| Formula | Symmetry | System | Theory | Remark | Isotropic ⁷³Ge hyperfine coupling a [MHz] | Axial ⁷³Ge hyperfine coupling b (A∥ = a + 2b) [MHz] |
|---|---|---|---|---|---|---|
| rutile germanium oxide | P42/mnm | pair made of nitrogen on the oxygen site and arsenic on the germanium site, charge +1, spin 1/2, about Cs symmetry, nucleus: Ge with 5 O at 1.86 to 1.88 Å and 1 N at 1.97 Å, 1.97 Å from the atom with the most spin | DD-PBE0 on HSE06 geometries | the isotropic part lacks core polarization | 11.4 | 0.40 |